First-principles data

HISS predicts that Co on Ti's site in rutile TiO2 [P42/mnm] (net spin 2 μB at charge +1 and 1 μB at charge 0) (remark: one charge is never the lowest (negative U); the same atoms are lower as another defect; a lower electronic state was found; depends on the cell's size; such values missed their lab check) has an effective phonon frequency ħΩ for charge state +1 in the +1/0 configuration coordinate diagram of 31 meV, a lattice relaxation energy in charge state 0, starting from the relaxed structure of charge state +1 of 1.51 eV, a Huang–Rhys factor S for relaxation in charge state 0 from the geometry of charge state +1 of 47, an effective phonon frequency ħΩ for charge state 0 in the +1/0 configuration coordinate diagram of 28 meV and an emission FWHM at 0 K for electron capture in charge state +1 of 0.51 eV.
r²SCAN molecular dynamics gives a recoiling O atom in InGaZnO4 (layered Ga/Zn-ordered phase, b < a < c, coordinated to 1 Ga + 3 In, 182 atoms, T = 0 K, direction about 3° from [001] at 56° to the closest bond, passing 1.7 Å from the O atom 4.5 Å along the path, one run at 15.7 eV recoil) (remark: may be off, as a trajectory didn't conserve energy well) a closest approach between any two indium atoms in the cell of 3.06 Å, an In–O distance of closest approach in the simulation cell of 1.80 Å, an In–Zn distance of closest approach in the simulation cell of 3.13 Å, a closest approach between any two oxygen atoms in the cell of 2.05 Å, an O–Zn distance of closest approach in the simulation cell of 1.73 Å and a closest approach between any two zinc atoms in the cell of 2.83 Å.
HSE06+D3(BJ)//r²SCAN+rVV10 predicts that a 4-atom Co cluster on bare hexagonal La2O3(0001) (non-reacted adsorption configuration) (remark: the same calculation in r2SCAN+rVV10 missed its lab check) has an energy of the heaped or upright form relative to the flat-lying form of 0.47 eV.
rev-vdW-DF2 predicts that an ordered monolayer of the phosphonic acid C8H19O3P (R-PO(OH)2 → RPO3H* + ½ H2, R = octyl) on clean β-Mo2N(001) (Γ = 3.69 molecules nm⁻², 2/cell) (remark: not checked against measurements; r2SCAN+rVV10's magnetism here may be an artefact; the uncoated surface has a lower, rebuilt form; protons moved, so the layer isn't quite the equation's product) has a grafting energy per molecule from the vapour onto the ungrafted surface (favourable when negative) of -3.76 eV and an areal reaction energy ΔE/A (uncoated surface and gas as reference, ΔE < 0 favorable) of -13.9 eV/nm².
r²SCAN with a full core hole gives an O atom (neighbours Ga at 1.85 Å (which has 4 O), Ga at 1.95 Å (4 O), Ga at 1.97 Å (4 O); 2.09 Å from the defect) at an O vacancy (charge +2; the missing O was bonded to 2 Ga and 1 Zn; nearest metals Ga at 1.9 Å, Zn at 2.3 Å, Ga at 2.6 Å, Zn at 3.2 Å and Zn at 3.2 Å) in amorphous InGaZnO_x (In/Ga/Zn molar ratio 1/2/1) (remark: such values missed their lab check; a learned potential made the glass) a defect-induced shift of the same atom's O K-edge onset of -0.67 eV and a shift of the intensity-weighted mean energy of the O K-edge absorption vs. the same atom with the defect absent of -0.22 eV.
r2SCAN predicts that an O atom (neighbours Zn at 1.90 Å (which has 4 O), Zn at 1.93 Å (4 O), Zn at 2.06 Å (4 O), Ga at 2.06 Å (5 O); 3.17 Å from the defect) at interstitial H (charge -1; as H on metal; nearest metals Zn at 1.7 Å, Zn at 1.9 Å, Zn at 2.0 Å, Zn at 3.1 Å and Zn at 3.4 Å) in amorphous In-Ga-Zn oxide (In:Ga:Zn = 1:3:6) (remark: such values missed their lab check; a learned potential made the glass; usually not the lowest form at this charge; includes a lasting rearrangement of the glass) has an electric quadrupole coupling constant C_Q of the O-17 nucleus of 3.13 MHz and an asymmetry η_Q of the quadrupole coupling tensor of 0.67.
r²SCAN molecular dynamics predicts that the recoil ejection of SiF2(NH2)(NH3) from the surface of reconstructed a-Si3N4 surface with NH2 and NH groups, further modified with 6.9 HF per nm² (kick along the outward normal to the group fragment of 1 Si, 2 F, 2 N and 5 H as a whole, which has 1 Si-N bond to the surface and whose Si lies 1.24 Å below the highest atom, 1.16 nm² cell at 0 K, one trajectory after a recoil of 7.98 eV) (remark: may be off, as the trajectory didn't conserve energy well; a learned potential made the glass) has a θ of ejected SiF2(NH2)2(NH3) (from the normal, on clearing the surface) of 47 degrees, a tangential translational energy of the SiF2(NH2)2(NH3) fragment as it breaks free of the surface of 0.22 eV, a rotation-vibration kinetic energy of the SiF2(NH2)2(NH3) fragment as it breaks free of the surface of 1.85 eV, a substrate kinetic energy as SiF2(NH2)2(NH3) escapes from the surface of 2.32 eV and a maximum atomic displacement in the slab as the SiF2(NH2)2(NH3) clears the surface of 2.81 Å.
r²SCAN+rVV10//rev-vdW-DF2 predicts that MoBr4(ads) → MoBr3(ads) + Br(ads) on Mo(110) at a NH precoverage of 10.7 nm⁻² (slab area 1.12 × 10⁻¹⁴ cm² per cell) (remark: the same calculation in rev-vdW-DF2 missed its lab check on clean surfaces' barriers; the clean surface's value is doubtful; the top lies below the separated reactants or products) has a change in apparent activation energy relative to the clean surface, both measured from the gas phase of 3.48 eV.
LAK on r²SCAN geometries gives an H atom (of a hydroxyl; nearest O at 0.973 and 2.28 Å; its O has Ga at 1.89 Å (which has 4 O), Ga at 1.89 Å (4 O)) at interstitial H (charge +1; as a hydroxyl; nearest metals Ga at 2.4 Å, Ga at 2.4 Å, Ga at 2.8 Å, Ga at 3.0 Å and Ga at 3.1 Å) in amorphous gallium zinc oxide with an atomic Ga:Zn ratio of 5:1 (remark: such values missed their lab check, which had only other elements; a learned potential made the glass) a ²H quadrupolar coupling constant (C_Q) of 0.275 MHz and an asymmetry η_Q of the quadrupole coupling tensor of 0.10.
rev-vdW-DF2 gives the decomposition of adsorbed SiBr2 to adsorbed SiBr and adsorbed Br on silicon-terminated NbSi2(10-12) with 15.6 preadsorbed silicon atoms per square nanometer (slab area 1.53 × 10⁻¹⁴ cm² per cell) (remark: the layer has a lower arrangement that the search missed; the surface itself rearranges; the layer is metastable) a breaking Si-Br bond distance at the TS of 2.98 Å, a rigid-slab imaginary frequency at the first-order saddle point, given as a positive number of 104 cm-1, a q_Bader(ads) at the TS of -0.57 e and a ZPE correction to the forward barrier of -0.02 eV.
HSE06 predicts that nitrogen substituting for oxygen in amorphous indium zinc oxide with In:Zn = 1:2 (remark: a learned potential made the glass; not checked against measurements, and a related check on crystals missed; a single hole may be bound too weakly) has a SD of the effective U over sites of 0.60 eV.
HSE06 on r²SCAN+rVV10 geometries predicts that ZnO in the zinc blende structure with lithium occupying 8.33% of the cation sites and compensating vacancies at 4.17% of the oxygen sites (no applied stress, one SQS realization with cell contents Zn44Li4O46) (remark: this method missed its lab check) has a computed bandgap (counting any defect levels) of 2.43 eV.